First-principles data

| formula | system | functional | remark | result |
|---|---|---|---|---|
| interstitial H in amorphous In-Ga oxide (In:Ga = 1:2) | Fermi level at the conduction band minimum, against ½H2 | HSE06 (relaxed in HSE06) | a learned potential made the glass; not checked against measurements | inter-sample standard deviation of the defect formation energy at its most stable site, charge +1 0.14 eV; sample-to-sample standard deviation of the defect formation energy at the lowest-energy site (q = -1, only hydride configurations counted at q = -1) 0.11 eV |
| interstitial H in amorphous In-Ga oxide (In:Ga = 2:1) | Fermi level at the conduction band minimum, against ½H2 | r2SCAN | a learned potential made the glass; not checked against measurements | inter-sample standard deviation of the defect formation energy at its most stable site, charge +1 0.09 eV; sample-to-sample standard deviation of the defect formation energy at the lowest-energy site (q = -1, only hydride configurations counted at q = -1) 0.21 eV |
| oxygen vacancy (V_O) in amorphous gallium zinc oxide with Ga:Zn = 5:1 | E$_F$ = E$_{CBM}$, μ = ½E(O$_2$) | HSE06 | a learned potential made the glass; not checked against measurements | inter-sample standard deviation of the defect formation energy at its most stable site, charge +2 0.25 eV; inter-sample standard deviation of the defect formation energy at its most stable site, charge 0 0.18 eV |
| oxygen vacancy (V_O) in amorphous indium gallium zinc oxide with In:Ga:Zn = 1:3:6 | E$_F$ = E$_{CBM}$, μ = ½E(O$_2$) | HSE06 | a learned potential made the glass; not checked against measurements | inter-sample standard deviation of the defect formation energy at its most stable site, charge +2 0.24 eV; inter-sample standard deviation of the defect formation energy at its most stable site, charge 0 0.14 eV |